DFT results

r2SCAN gives the (111) facet of pyrite-type palladium diantimonide a surface energy of 0.8 J/m².

r2SCAN+rVV10 with the gap of HSE06, with independent particles gives Cd1 Hg2 S3 [Cc] a highest principal long-wave refractive index of 2.73 and an energy of the single oscillator that stands for its dispersion of 2.9 eV.

Meep, on r2SCAN+rVV10 gives As3 Pd4 Se5 [R3] a wire-grid extinction ratio at 248 nm of 22.3 dB and a wire-grid transmittance at 248 nm of 44 %.

r2SCAN predicts that As2 In1 Ni7 [I4/mmm] has a density of 8.66 g/cm³, an energy above competing phases of 23 meV/atom, a cohesive energy of 4.24 eV/atom and a states at Fermi level of 0.53 per eV per atom.

r2SCAN gives silver metasilicate [P212121] a lattice thermal conductivity in its best direction at 300 K by the Boltzmann equation in r2SCAN of 1.98 W/(m K).

r2SCAN gives pentacopper silicide [P-62m] a density of 8.34 g/cm³, an energy above competing phases of 14 meV/atom, a cohesive energy of 4.07 eV/atom and a states at Fermi level of 0.31 per eV per atom. When Cu5Si (cubic, P4332) is measured, the density is 7.9 g/cm³.

phonons alone in PBEsol, with the spins held in order, at 300 K gives Co4 Fe5 Ge1 [R-3m] a phonon-limited resistivity at 300 K of 5.76 μΩ cm and a phonon-limited mean free path of electrons at 300 K of 28.0 nm.

r2SCAN predicts that Ca2 Ni2 Zn1 [Immm] has a phonon-limited resistivity at 300 K along the best direction in r2SCAN, with any correction for spin-orbit coupling of 12.39 μΩ cm.

r2SCAN gives In3 Sr2 [Fdd2] a volume of 32 Å³ per atom.

r2SCAN+rVV10 gives Cs6PbSe4 [P63mc] a lowest optical vibration at Γ of 27 cm⁻¹ and a top vibration frequency of 155 cm⁻¹.

r2SCAN predicts that Al2Te3 [Cc] has a bulk modulus of 26 GPa.

r2SCAN gives the (110) facet of β-tantalum hemihydride a surface energy of 2.5 J/m².

Boltzmann equation in r2SCAN+rVV10 predicts that chalcopyrite lithium indium ditelluride [I-42d] has a share of the lattice thermal conductivity that is tunnelling between modes at 300 K by the Boltzmann equation in r2SCAN of 1.54 %, a ratio of the best direction's lattice thermal conductivity to the worst's at 300 K by the Boltzmann equation in r2SCAN of 1.33, a lattice thermal conductivity in its worst direction at 300 K by the Boltzmann equation in r2SCAN of 3.99 W/(m K), a mean width of the phonons, as a share of their frequency, at 300 K by the Boltzmann equation in r2SCAN of 1.32 % and a mean lattice thermal conductivity in r2SCAN with dispersion forces at 300 K of 4.43 W/(m K).

PBE0 predicts that magnesium aluminium oxide spinel [Fd-3m] has a static permittivity of 8. Experiment gives it a static permittivity of 8.3 (spinel, single crystal, 298 K).

r2SCAN+rVV10, harmonic gives In1 Se3 [P1] (remark: relaxed again to a b axis 6% shorter than its try's) a lowest optical phonon at Γ (negative if imaginary) by r2SCAN of 36 cm⁻¹, a highest phonon at Γ without the LO shift by r2SCAN of 251 cm⁻¹, a lowest phonon among the waves that double the cell (negative if imaginary) by r2SCAN of 4 cm⁻¹, a most imaginary phonon (negative, or 0 if there is none) by r2SCAN of 0 cm⁻¹, a top of the phonon spectrum by r2SCAN of 251 cm⁻¹ and a mean phonon frequency by r2SCAN of 131 cm⁻¹.

Eliashberg theory (on r2SCAN's linear response, with PBEsol's spin-orbit correction) gives Hf2 N3 Sc1 [P-3m1] a coherence length without defects in r2SCAN, with any correction for spin-orbit coupling of 152 nm, a product of λ and the phonons' mean square energy in r2SCAN, with any correction for spin-orbit coupling of 1065 meV² and a logarithmic mean energy of the phonons that couple of 29.6 meV.

strained cells' levels (r2SCAN, without spin-orbit coupling) predicts that Bi1 Rh1 S1 [P213] has an electrons' deformation potential of 3.4 eV.

r2SCAN predicts that the (0001) facet of strontium vanadate fluoride [P63/m] (remark: may be polar) has a surface energy of 1.3 J/m².

r2SCAN predicts that the (411) facet of Ag4 Ga4 Sr3 [Immm] has a work function of 3.3 eV.

r2SCAN+U gives iron orthovanadate [Cmcm] a density of 3.96 g/cm³ and an energy above competing phases of 4 meV/atom. In the lab, FeVO4 (phase not stated) shows a density of 3.65 g/cm³ (crystalline phase).

an independent-particle absorption spectrum (r2SCAN, shifted to HSE06's gap) predicts that BIBO (BIBO) has a calculated height of the onset of absorption above the band gap of 0.38 eV, a birefringence at 589 nm of 0.119 and a refractive index at 589 nm of 1.80. Experiment gives BiB3O6 (C2) a refractive index of 1.917 (single crystal, at 1064 nm, greatest principal value, 298 K).

HSE06 predicts that Ga1 Tb3 Te2 [Immm] has a free path beyond which half of the heat is carried at 300 K by the Boltzmann equation in HSE06 of 33.8 nm and a share of the heat-carrying phonons' scattering that is by four-phonon collisions at 300 K by the Boltzmann equation in HSE06 of 10.0 %.

DD-r2SCANH with spin-orbit coupling predicts that La3 O6 Sc1 [R-3] has an excess of the least direct gap over the band gap by DD-r2SCANH of 0.00 eV.

r2SCAN+rVV10 gives Be1 Te4 Zn3 [P-43m] (remark: without LO-TO splitting) a top optical phonon of 417 cm⁻¹.